First-principles data

Q: What does r2SCAN meta-GGA give for K₃NaPu₂O₉ [P3̄m1, trigonal]?
A: The nearest neighbours (Pu–O) is 1.91 Å, the nearest neighbours (Na–O) is 2.35 Å and the nearest neighbours (K–O) is 2.96 Å.

Task: estimate the r2SCAN+rVV10 result for Sr<sub>9</sub>Bi<sub>3</sub>N<sub>2</sub> [P-3m1, trigonal].
Answer: nearest neighbours (Sr–N) 2.51 Å and nearest neighbours (Sr–Bi) 3.70 Å

Q: What does r2SCAN+rVV10 give for C<sub>12</sub>H<sub>9</sub>ClFNO<sub>3</sub> [P-1, triclinic]?
A: The nearest neighbours (H–O) is 1.02 Å, the nearest neighbours (C–H) is 1.08 Å, the nearest neighbours (C–O) is 1.22 Å, the nearest neighbours (C–F) is 1.33 Å, the nearest neighbours (C–N) is 1.34 Å and the nearest neighbours (C–C) is 1.37 Å.

Q: What does r2SCAN meta-GGA give for CrPd<sub>4</sub>CuGa<sub>2</sub> [P4/mmm, tetragonal]?
A: The nearest neighbours (Pd–Cu) is 2.63 Å, the nearest neighbours (Pd–Ga) is 2.63 Å and the nearest neighbours (Cr–Pd) is 2.70 Å.

Q: What does r2SCAN meta-GGA give for Na<sub>4</sub>GeO<sub>4</sub> [P-1, triclinic]?
A: The nearest neighbours (Ge–O) is 1.75 Å and the nearest neighbours (Na–O) is 2.27 Å.

Task: estimate the r2SCAN meta-GGA result for PdPtCu<sub>2</sub> [P4/mmm, tetragonal].
Answer: nearest neighbours (Pd–Cu) 2.58 Å and nearest neighbours (Pt–Cu) 2.59 Å

Task: estimate the r2SCAN+rVV10 result for Yb2PI [R-3m].
Answer: nearest neighbours (Yb–P) 2.79 Å and nearest neighbours (Yb–I) 3.24 Å

Q: What does r2SCAN meta-GGA give for CaReN2 [P4/mmm]?
A: The nearest neighbours (Re–N) is 1.95 Å and the nearest neighbours (Ca–N) is 2.54 Å.

Q: What does r2SCAN+U give for MnAl<sub>2</sub>Sb<sub>2</sub>(PO<sub>4</sub>)<sub>6</sub> [P2<sub>1</sub>/c, monoclinic]?
A: The nearest neighbours (P–O) is 1.49 Å, the nearest neighbours (Al–O) is 1.84 Å, the nearest neighbours (Sb–O) is 1.93 Å and the nearest neighbours (Mn–O) is 2.21 Å.

Q: What does r2SCAN meta-GGA give for Ca<sub>3</sub>MgAg<sub>2</sub> [P4/mmm, tetragonal]?
A: The nearest neighbours (Ca–Ag) is 3.17 Å and the nearest neighbours (Ca–Mg) is 3.47 Å.

Task: estimate the r2SCAN+rVV10 result for Rb<sub>2</sub>NaPaTe<sub>4</sub> [P2/m, monoclinic].
Answer: nearest neighbours (Pa–Te) 2.93 Å, nearest neighbours (Na–Te) 3.20 Å and nearest neighbours (Rb–Te) 3.54 Å

Q: What does r2SCAN meta-GGA give for Hf5Mn4Ag [P4/mmm]?
A: The nearest neighbours (Hf–Mn) is 2.68 Å and the nearest neighbours (Hf–Ag) is 3.01 Å.

Q: What does r2SCAN+U give for Fr<sub>2</sub>AgFeF<sub>6</sub> [Fm-3m, cubic]?
A: The nearest neighbours (Fe–F) is 1.96 Å, the nearest neighbours (Ag–F) is 2.51 Å and the nearest neighbours (Fr–F) is 3.18 Å.

Task: estimate the r2SCAN+rVV10 result for C<sub>2</sub>H<sub>5</sub>Cl [P2<sub>1</sub>/c, monoclinic].
Answer: nearest neighbours (C–H) 1.09 Å and nearest neighbours (C–Cl) 1.82 Å

Task: estimate the r2SCAN meta-GGA result for SrLa2Rh [P63/mmc].
Answer: nearest neighbours (La–Rh) 2.87 Å and nearest neighbours (Sr–Sr) 4.20 Å

Q: What does r2SCAN meta-GGA give for ScHfRhIr [F-43m]?
A: The nearest neighbours (Hf–Rh) is 2.80 Å, the nearest neighbours (Sc–Ir) is 2.80 Å and the nearest neighbours (Sc–Rh) is 2.80 Å.

Q: What does r2SCAN+rVV10 give for C10H14O2 [P21/c]?
A: The nearest neighbours (C–H) is 1.08 Å, the nearest neighbours (C–O) is 1.37 Å and the nearest neighbours (C–C) is 1.39 Å.

Task: estimate the r2SCAN meta-GGA result for LaWN<sub>3</sub> [P4mm, tetragonal].
Answer: nearest neighbours (W–N) 1.79 Å and nearest neighbours (La–N) 2.54 Å

Task: estimate the r2SCAN+rVV10 result for C<sub>10</sub>H<sub>15</sub>AuClOP [P-1, triclinic].
Answer: nearest neighbours (H–O) 0.99 Å, nearest neighbours (H–C) 1.08 Å, nearest neighbours (C–C) 1.39 Å, nearest neighbours (P–O) 1.60 Å, nearest neighbours (H–Cl) 2.01 Å and nearest neighbours (Au–P) 2.22 Å

Task: estimate the r2SCAN+rVV10 result for Ag₅AuTe₆ [C2/m, monoclinic].
Answer: nearest neighbours (Au–Te) 2.74 Å and nearest neighbours (Ag–Te) 2.85 Å

Task: estimate the r2SCAN+U result for P2-NaCoO<sub>2</sub>.
Answer: nearest neighbours (Co–O) 1.93 Å and nearest neighbours (Na–O) 2.32 Å

Task: estimate the r2SCAN meta-GGA result for Sc<sub>3</sub>ZrC<sub>2</sub>S<sub>2</sub> [P3m1, trigonal].
Answer: nearest neighbours (Sc–C) 2.31 Å, nearest neighbours (Zr–C) 2.32 Å, nearest neighbours (Sc–S) 2.63 Å and nearest neighbours (Zr–S) 2.67 Å

Q: What does r2SCAN+U give for Li<sub>4</sub>MnW<sub>3</sub>O<sub>12</sub> [P2, monoclinic]?
A: The nearest neighbours (W–O) is 1.81 Å, the nearest neighbours (Li–O) is 1.87 Å and the nearest neighbours (Mn–O) is 2.09 Å.

Q: What does r2SCAN+rVV10 give for BaIn<sub>2</sub>ThCl<sub>8</sub> [Pmmm, orthorhombic]?
A: The nearest neighbours (Th–Cl) is 2.77 Å, the nearest neighbours (In–Cl) is 3.03 Å and the nearest neighbours (Ba–Cl) is 3.10 Å.